Compound & Space group & Functional & Formation energy from the elements [eV/atom] & measured \\
\hline
calcite CaCO3 & R-3c & PBEsol+D3 & -2.39 & formation enthalpy -1206.9 kJ/mol (298 K) \\